Simulation summary

HISS predicts that gallium on the aluminum site near the interface of a-Al2O3 on a-In3GaZn2O8 (5.1 Å into the amorphous Al2O3 from interface 1, at a site bonded to 5 O) (remark: one site in one model; shallow levels aren't counted) has a thermodynamically stable charge state for all Fermi levels in the gap of amorphous In3GaZn2O8 of 0.00 e.